{"formula": "ZrCl4/β-Si3N4(10-10) adsorption system with site densities of 4.5 per nm² for NH2 and 4.5 per nm² for NH", "case": "coverage 0.76 × 10¹⁴ cm⁻², molecular state", "xc": "HSE06-D3//r2SCAN+rVV10", "remark": "not checked against measurements", "ΔE_ads (negative means binding) [eV]": -2.35}
{"formula": "cubic OsAl", "sg": "Pm-3m", "case": "bound P–vacancy pair, with the vacancy on the Os site,, 7 Os and 4 Al around P, one Al hop giving V_Al + Al_Os, vacancy E_f included, P uptake from PH3 with H2 evolution, removed Os relative to its elemental phase", "xc": "PBEsol on rescaled r2SCAN geometries", "remark": "not checked against measurements", "energy of solution ΔE_sol (ZPE not included) [eV]": 0.02, "energy of dissolution (r2SCAN ZPVE included) [eV]": -0.16}
{"formula": "zinc-blende GaAs", "sg": "F-43m", "case": "Fe on Ga's site, in its lowest form at each charge", "xc": "HSE06", "isotropic elastic dipole in charge state -1 with the Fermi level at the VBM (positive for lattice expansion) [eV]": 0.4}
{"formula": "bare Ni(111)", "case": "ordered monolayer of the carboxylic acid C11H5F17O2 (R-COOH → RCOO* + ½ H2, R = 1H,1H,2H,2H-perfluorodecyl), 2.4 molecules per nm², 1 per cell", "xc": "BEEF-vdW on rev-vdW-DF2 geometries", "remark": "not checked against measurements; uncertain by about 0.2 μB", "coating-induced spin moment change of the ferromagnetic slab [μB per molecule]": 0.2}
{"formula": "amorphous In-Zn oxide (In:Zn = 1:5)", "case": "O atom (bonded to 4 Zn at 1.88 to 1.99 Å), defect-free, quenched sample 5", "xc": "r2SCAN with semicore states", "remark": "such values missed their lab check; a learned potential made the glass", "electric quadrupole coupling constant C_Q of the O-17 nucleus [MHz]": -1.59}
{"formula": "Cl substituting for Mo at the coincidence interface of tetragonal MoSi2(110) with N-terminated WC-type TaN(0001)", "case": "one solute atom per 0.71 nm², matched at 4:9 surface cells, rotated by 0.1°, TaN strained by 2.8% and 2.5%", "xc": "r2SCAN", "remark": "not checked against measurements; an idealized interface, with no sites tried inside the TaN; may depend strongly on the coverage; the fracture surfaces are metastable; the host has moments that may be an artifact", "fracture-surface segregation energy of a substitutional solute relative to bulk MoSi2, solute on the MoSi2 side (negative if bound) [eV]": -9.21}
{"formula": "4H-SiC", "case": "Ir interstitial (Ir(i)), 4H, q = -1", "xc": "r2SCAN", "remark": "such values missed their lab check", "initial-state C 1s core-level binding energy shift relative to the pristine crystal for an atom 2.0 Å from the defect center [eV]": 0.01, "initial-state C 1s core-level binding energy shift relative to the pristine crystal for an atom 2.1 Å from the defect center [eV]": -0.91, "initial-state C 1s core-level binding-energy shift relative to the perfect crystal, averaged over 2 atoms 2.2 Å from the defect center [eV]": -0.06, "initial-state C 1s core-level binding-energy shift relative to the perfect crystal, averaged over 2 atoms 3.4 Å from the defect center [eV]": -0.29, "initial-state C 1s core-level binding-energy shift relative to the perfect crystal, averaged over 2 atoms 3.5 Å from the defect center [eV]": -0.29, "initial-state C 1s core-level binding energy shift relative to the pristine crystal for an atom 3.6 Å from the defect center [eV]": -0.27}
{"formula": "HfF4 (100)", "case": "reaction Hf(NH2)3* + F* → Hf vacancy + HfF(NH2)3(g) at a top Hf atom (originally bonded to 6 F), cell area 1.52 nm²", "xc": "HSE06-D3(BJ)//r2SCAN+rVV10", "remark": "not checked against measurements", "etch product desorption energy [eV]": 4.41}
{"formula": "Ge", "case": "Ga–H defect pair (Ga(Ge)–H(i)), at the measured lattice, charge 0, Cs but nearly C3v symmetry, atom: the defect's H, with 1 Ge and 1 Ga as neighbours", "xc": "r2SCAN", "largest principal self-force constant with all other atoms frozen [eV/Å²]": 16.8, "on-site IFC (intermediate axis, other atoms fixed) [eV/Å²]": 0.27, "on-site force constant along the softest direction (all other atoms fixed) [eV/Å²]": 0.26, "harmonic zero-point energy difference (H minus D) [meV]": 48}
{"formula": "reaction C6H6* → cyclo[CCHCHCHCHCH]* + H* on Ru/Si-terminated CsCl-type RuSi(110) precovered with 14.4 Si per nm²", "case": "A = 0.97 nm²", "xc": "RPBE//rev-vdW-DF2", "remark": "the reactant is unbound in this method, so this means little", "Ea from the adsorbed reactant [eV]": 1.32}
{"formula": "cleavage of the Ge-O bond in GeF3-OSi(OH)3 (a model cluster for Ge silicate) by aqueous HF", "case": "extra explicit waters: 3, etchant: 1 M, mechanism: associative", "xc": "r2SCAN-D4/SMD//B3LYP-D4", "remark": "this method missed its lab check; the change with temperature is unreliable", "log10 of the Eyring rate constant per bond (s⁻¹) at 80 °C and 1 M etchant": 6.2}
{"formula": "gas-phase dissociative electron attachment e⁻ + GeMe3Et → GeMe2Et⁻ + CH3", "xc": "CCSD(T)//ωB97X-D3(BJ)", "remark": "not checked against measurements", "minimum energy thermochemically required for the reaction at 0 K [eV]": 2.18}
{"formula": "AlN", "case": "Ga–vacancy defect pair (Ga(Al)–Vac(Al)), charge -1, spin 1, about C1 symmetry, nucleus: Ga with 4 N at 1.91 to 1.95 Å, part of the defect, 3.78 Å from the atom with the most spin", "xc": "r2SCAN on HSE06 geometries", "nuclear quadrupole coupling constant (NQCC) of gallium-69 [MHz]": -10.6, "N↑ − N↓ in the atom's Voronoi cell [electrons]": -0.004}
{"formula": "a-In–Ga–Zn–O with cation ratio In:Ga:Zn = 1:4:1", "case": "Ga atom (neighbours O at 1.89, 1.93, 1.98, 1.99 and 2.00 Å; nearest metal Ga at 2.86 Å; 2.42 Å from the defect) at interstitial H (charge +1; as a hydroxyl; nearest metals Ga at 2.4 Å, In at 2.8 Å, Ga at 2.8 Å, Ga at 3.0 Å and In at 3.1 Å)", "xc": "LAK on r2SCAN geometries", "remark": "such values missed their lab check; a learned potential made the glass", "⁷¹Ga NMR quadrupolar coupling parameter C_Q [MHz]": 12.6, "EFG asymmetry parameter η": 0.63}
{"formula": "rhombohedral LaAlO3", "sg": "R-3c", "case": "Mn on Al's site, net spin 4 μB at charge 0 and 5 μB at charge -1", "xc": "DD-r2SCAN", "total mass-weighted distortion ΔQ (0/-1) [amu^½ Å]": 2.56, "largest atom displacement on changing charge state, 0/-1 [Å]": 0.16}
{"formula": "α-cristobalite SiO2(101) with 4.9 single silanols per nm²", "case": "reaction O-SiH(NMe2)(OH)* + H2O → O-SiH(OH)2* + HNMe2 (co-reactant's ligand exchange; following O-H* + SiH(NMe2)3 → O-SiH(NMe2)2* + HNMe2 and then O-SiH(NMe2)2* + H2O → O-SiH(NMe2)(OH)* + HNMe2; the grafted Si is bonded to one O of the surface), 1.63 nm² cell", "xc": "r2SCAN+rVV10", "remark": "charges from the smooth valence density", "AIM charge of the reacting Si atom in the transition structure [e]": 3.04, "AIM charge of the reacting N atom in the transition structure [e]": -1.40}
{"formula": "monoclinic ZrO2", "case": "Ca–H defect pair (Ca(Zr)–H(i)), q = -1", "xc": "r2SCAN", "q_Bader(Zr) for one atom 3.7 Å from the defect center [e]": 2.64, "q_Bader(Zr) for one atom 3.8 Å from the defect center [e]": 2.65}
{"formula": "alpha-quartz GeO2", "sg": "P3121", "case": "N on O's site, net spin 1 μB at charge +2 and 2 μB at charge +1, in a metastable form at charge +1", "xc": "HISS", "remark": "it has rearranged away from the named sites; the same atoms are lower as another defect", "total mass-weighted distortion ΔQ (+2/+1) [amu^½ Å]": 8.46, "largest atom displacement on changing charge state, +2/+1 [Å]": 0.45}
{"formula": "Si(001)/SiO2 interface", "case": "Si dangling bond (backed by three Si, a centre of the Pb family) near the interface, 0.9 Å into the Si from interface 1, total charge 0, reaction: Si-F + H2O → Si-OH + HF", "xc": "RPBE", "remark": "one path at one site in one model; not checked against measurements", "ETS − [E(neutral passivated site) + E(H2O, gas)] [eV]": 1.69}
{"formula": "gaseous RhH(PF3)2", "case": "name: hydridobis(trifluorophosphine)rhodium", "xc": "binary-encounter-Bethe (BEB) theory on G0W0 levels//ωB97X-D3(BJ)", "remark": "not checked against measurements", "total ionization cross section at an incident electron energy of 10 eV [Å²]": 0.317, "total ionization cross section at an incident electron energy of 12 eV [Å²]": 1.10, "total ionization cross section at an incident electron energy of 15 eV [Å²]": 2.45, "total ionization cross section at an incident electron energy of 20 eV [Å²]": 5.34, "total ionization cross section at an incident electron energy of 30 eV [Å²]": 10.9, "total ionization cross section at an incident electron energy of 50 eV [Å²]": 16.3}
{"formula": "CH2CH2OH adsorbed on the Ru(0001) surface precovered with 9.8 × 10^14 CO/cm²", "case": "A = 1.02 nm²", "xc": "rev-vdW-DF2", "net QTAIM charge on the adsorbate [e]": -0.05, "ΔWF on adsorption [eV]": -0.66, "ω_max of the adsorbate (harmonic) [cm-1]": 3520}
{"formula": "fluorinated anatase TiO2(001), with 4.7 terminal F per nm², after replacing 2.3 O per nm² by 2 F each", "case": "1.28 nm² cell", "xc": "HSE06//r2SCAN+rVV10", "remark": "a rebuilt layer, which a real surface needn't reach", "E_HOMO of the slab's top half (vs. vacuum level) [eV]": -9.70, "E_LUMO − E_vac for the upper half of the slab [eV]": -5.82}
{"formula": "amorphous In-Zn-O with In:Zn = 1:2", "case": "In atom (bonded to 5 O; to 6 O without the defect; 2.43 Å from the defect) at an O vacancy (charge +2; the missing O was bonded to 2 In and 2 Zn; nearest metals Zn at 2.1 Å, Zn at 2.3 Å, In at 2.4 Å, In at 2.4 Å and Zn at 2.8 Å)", "xc": "HSE06 on r2SCAN geometries", "remark": "such values missed their lab check, which had only other elements; a learned potential made the glass; includes a lasting rearrangement of the glass", "C_Q (e²qQ/h) of ¹¹⁵In [MHz]": 195}
{"formula": "ordered Hf0.5Zr0.5O2", "sg": "Pc", "case": "C–N defect pair (C(O)–N(O)), polar orthorhombic phase, Hf and Zr in alternate (001) planes, charge 0, spin 1/2, on the O site with 2 Hf and 2 Zr at a mean 2.19 Å and the O site with 2 Hf and 2 Zr at a mean 2.19 Å, about C1 symmetry, nucleus: N with 1 C at 1.43 Å, 2 Zr at 2.15 to 2.17 Å and 2 Hf at 2.41 to 2.56 Å, part of the defect, 1.43 Å from the atom with the most spin", "xc": "r2SCAN on HSE06 geometries", "remark": "in a test radical the isotropic part was over 25% off the all-electron value", "a_iso(¹⁴N) [MHz]": 8.60, "¹⁴N dipolar HFCC A_dip (A∥ = A_iso + 2A_dip) [MHz]": 7.38}